{"compound": "Al3GaO6", "space_group": "R-3, #148", "system": "R-3 site ordering, fraction of unlike pairs = 29%", "method": "DFT-PBEsol", "relative energy E_rel (reference: R3 ordering) [meV/atom]": 1.462}